Simulation summary

| crystal | case | functional | remark | electron affinity (EA) [eV] |
|---|---|---|---|---|
| InGaSe$_2$ | 2D form | PBEsol | doubtful | 4.44 |
| BiSbS$_3$ | 2D form, +1.5% biaxial strain in its plane | PBE | doubtful | 5.49 |
| InSe | 2D form | PBE | - | 4.55 |
| WSSe | sheet, -2% biaxial strain in its plane | HSE03 | doubtful | 3.18 |
| In$_2$TeSe | 2D form, +2% biaxial strain in its plane | SCAN | - | 3.90 |
| Bi$_2$InSbTe$_6$ | 2D form | HSE06 | doubtful: the step to a band edge, which was taken from another method's bands, may not hold here | 4.44 |
| W2SSe3 | sheet | r2SCAN | doubtful | 3.91 |
| Al4TeSe2S | sheet | PBE0@PBE | doubtful | 3.24 |
| BiSb$_3$S$_6$ | 2D form, +0.5% uniaxial strain in its plane, at right angles to a shortest lattice vector | PBE0@PBE | doubtful | 3.29 |
| Hf$_3$ZrSe$_8$ | 2D form, +6% uniaxial strain along a shortest lattice vector | r2SCAN | - | 5.00 |
| Hf$_2$Ti$_2$S$_4$TeSe$_3$ | 2D form, -1.5% uniaxial strain along a shortest lattice vector | r2SCAN | doubtful | 5.41 |
| PbO | 2D form | HSE06 | - | 1.73 |
| BiSb$_5$Se$_2$Te$_7$ | 2D form | r2SCAN | doubtful | 4.50 |
| Sn$_2$PtS$_2$Se$_4$ | 2D form, +1.6% biaxial strain in its plane | PBE | - | 4.94 |
| Bi2Te2Se | sheet | PBE+D3(BJ) | doubtful | 4.25 |
| MoSeTe | 2D form | r2SCAN | doubtful | 3.41 |
| SnZnSSe | 2D form | LAK | doubtful | 4.34 |
| BiSbTe$_3$ | 2D form, +1.6% biaxial strain in its plane | PBEsol | - | 4.64 |
| H$_2$MnO$_2$ | 2D form, -1% biaxial strain in its plane | r2SCAN | - | 1.24 |
| BiSnSbS4 | sheet | PBEsol | doubtful | 5.20 |
| NbReS$_4$ | 2D form | PBEsol | - | 4.42 |
| W$_3$S$_5$Se | 2D form, +1.5% uniaxial strain along a shortest lattice vector | r2SCAN | doubtful | 3.89 |
| MoO$_3$ | 2D form, -0.75% biaxial strain in its plane | PBE | - | 6.70 |
| H2FeO2 | sheet, +1% biaxial strain in its plane | HSE06 | - | 1.08 |
| Ga2SeS | sheet | RPBE | doubtful | 4.01 |
| GeSn$_3$O$_4$ | 2D form | vdW-DF-cx | doubtful | 2.59 |
| CdI$_2$ | 2D form, +4% biaxial strain in its plane | r2SCAN | - | 3.89 |
| SnGeSb$_4$Te$_8$ | 2D form, +1% biaxial strain in its plane | SCAN | - | 4.34 |
| WMoS$_4$ | 2D form, -1% uniaxial strain along a shortest lattice vector | revPBE | - | 3.86 |
| CrI$_3$ | 2D form | PBE | - | 4.50 |
| Bi2Se2Te | sheet | PBEsol | - | 4.82 |
| CrCl$_3$ | 2D form, +3% biaxial strain in its plane | HSE06 | - | 4.54 |